1. Ga3PdSc3 (C2/m, #12): r2SCAN formation energy -0.8 eV/atom
2. BaO3Sn2 (Cmcm, #63): r2SCAN+rVV10 formation energy -2.0 eV/atom